Computed values

Within RPBE//r²SCAN+rVV10, a neutral C atom on Sb's site in bare GaSb(110) surface (1.58 nm² cell) (remark: r2SCAN+rVV10 missed its lab check) is found to have a total-energy difference E_surface layer − E_6th layer of 0.34 eV, a total-energy difference E_2nd layer − E_6th layer of -0.22 eV, a 6th-to-3rd-layer segregation energy, negative when segregation is favoured of 0.13 eV and a fourth-layer segregation energy, referenced to the sixth layer, negative if favourable of -0.05 eV. A neutral Te atom on Si's site in Cl-covered Si(110) (1.25 nm² cell) was studied in RPBE//r²SCAN+rVV10 (remark: r2SCAN+rVV10 missed its lab check; includes the strain of a crowded layer), where its total-energy difference E_surface layer − E_6th layer equals -1.33 eV, its total-energy difference E_2nd layer − E_6th layer equals -0.44 eV, its 6th-to-3rd-layer segregation energy, negative when segregation is favoured equals -0.07 eV, its fourth-layer segregation energy, referenced to the sixth layer, negative if favourable equals -0.07 eV and its segregation energy from the sixth layer to the top layer, with the top-layer site's Cl leaving as ½ Cl2 (negative if favorable) equals -0.68 eV. A neutral Ga atom on Si's site in hydrogen-terminated Si(110) surface (1.25 nm² cell) was studied in rev-vdW-DF2//r²SCAN+rVV10 (remark: r2SCAN+rVV10 missed its lab check), where its segregation energy from the sixth atomic layer to the top atomic layer (negative if favourable) equals 0.33 eV, its segregation energy from the sixth atomic layer to the second atomic layer (negative if favourable) equals 0.06 eV, its segregation energy from the sixth atomic layer to the third atomic layer (negative if favourable) equals 0.03 eV, its segregation energy from the sixth atomic layer to the fourth atomic layer (negative if favourable) equals -0.01 eV and its segregation energy from the sixth atomic layer to the top atomic layer, with that site's H gone to the gas as ½ H2 (negative if favourable) equals -0.12 eV. Within RPBE//r²SCAN+rVV10, a neutral Te atom on Sb's site in bare AlSb(110) surface (1.61 nm² cell) (remark: r2SCAN+rVV10 missed its lab check; may include the trapping of the dopant's carrier; the reference's carrier lies at the surface, so it depends on that one's depth) is found to have a total-energy difference E_surface layer − E_6th layer of -0.63 eV, a total-energy difference E_2nd layer − E_6th layer of -0.06 eV, a 6th-to-3rd-layer segregation energy, negative when segregation is favoured of -0.26 eV and a fourth-layer segregation energy, referenced to the sixth layer, negative if favourable of -0.20 eV. Within rev-vdW-DF2//r²SCAN+rVV10, a neutral C atom on Sb's site in bare InSb(110) surface (1.80 nm² cell) (remark: r2SCAN+rVV10 missed its lab check) is found to have a total-energy difference E_surface layer − E_6th layer of 0.54 eV, a total-energy difference E_2nd layer − E_6th layer of -0.07 eV, a 6th-to-3rd-layer segregation energy, negative when segregation is favoured of 0.12 eV and a fourth-layer segregation energy, referenced to the sixth layer, negative if favourable of -0.03 eV. A neutral N atom on Sb's site in bare GaSb(110) surface (1.58 nm² cell) was studied in RPBE//r²SCAN+rVV10 (remark: r2SCAN+rVV10 missed its lab check), where its total-energy difference E_surface layer − E_6th layer equals -0.54 eV, its total-energy difference E_2nd layer − E_6th layer equals -0.46 eV, its 6th-to-3rd-layer segregation energy, negative when segregation is favoured equals 0.09 eV and its fourth-layer segregation energy, referenced to the sixth layer, negative if favourable equals -0.09 eV. A neutral As atom on Sb's site in bare InSb(110) surface (1.80 nm² cell) was studied in rev-vdW-DF2//r²SCAN+rVV10 (remark: r2SCAN+rVV10 missed its lab check), where its total-energy difference E_surface layer − E_6th layer equals 0.13 eV, its total-energy difference E_2nd layer − E_6th layer equals -0.01 eV, its 6th-to-3rd-layer segregation energy, negative when segregation is favoured equals 0.05 eV and its fourth-layer segregation energy, referenced to the sixth layer, negative if favourable equals 0.00 eV. Within HSE06-D3(BJ)//r²SCAN+rVV10, a neutral Si atom on In's site in clean InSb(110) (1.80 nm² cell) (remark: r2SCAN+rVV10 missed its lab check) is found to have a total-energy difference E_surface layer − E_6th layer of -0.61 eV, a total-energy difference E_2nd layer − E_6th layer of -0.29 eV, a 6th-to-3rd-layer segregation energy, negative when segregation is favoured of -0.11 eV and a fourth-layer segregation energy, referenced to the sixth layer, negative if favourable of -0.02 eV. A neutral Sb atom on P's site in bare InP(110) surface (1.47 nm² cell) was studied in ωB97M-V//r²SCAN+rVV10 (remark: r2SCAN+rVV10 missed its lab check), where its total-energy difference E_surface layer − E_6th layer equals -0.62 eV, its total-energy difference E_2nd layer − E_6th layer equals -0.07 eV, its 6th-to-3rd-layer segregation energy, negative when segregation is favoured equals -0.13 eV and its fourth-layer segregation energy, referenced to the sixth layer, negative if favourable equals -0.02 eV. Within RPBE//r²SCAN+rVV10, a neutral Ga atom on Al's site in bare AlSb(110) surface (1.61 nm² cell) (remark: r2SCAN+rVV10 missed its lab check) is found to have a total-energy difference E_surface layer − E_6th layer of -0.21 eV, a total-energy difference E_2nd layer − E_6th layer of 0.03 eV, a 6th-to-3rd-layer segregation energy, negative when segregation is favoured of -0.01 eV and a fourth-layer segregation energy, referenced to the sixth layer, negative if favourable of 0.00 eV. A neutral Si atom on Al's site in bare AlSb(110) surface (1.61 nm² cell) was studied in rev-vdW-DF2//r²SCAN+rVV10 (remark: r2SCAN+rVV10 missed its lab check), where its total-energy difference E_surface layer − E_6th layer equals -0.56 eV, its total-energy difference E_2nd layer − E_6th layer equals -0.30 eV, its 6th-to-3rd-layer segregation energy, negative when segregation is favoured equals -0.28 eV and its fourth-layer segregation energy, referenced to the sixth layer, negative if favourable equals -0.14 eV. Within RPBE//r²SCAN+rVV10, a neutral Ge atom on In's site in bare InAs(110) surface (1.57 nm² cell) (remark: r2SCAN+rVV10 missed its lab check) is found to have a total-energy difference E_surface layer − E_6th layer of -0.28 eV, a total-energy difference E_2nd layer − E_6th layer of -0.01 eV, a 6th-to-3rd-layer segregation energy, negative when segregation is favoured of -0.07 eV and a fourth-layer segregation energy, referenced to the sixth layer, negative if favourable of 0.00 eV.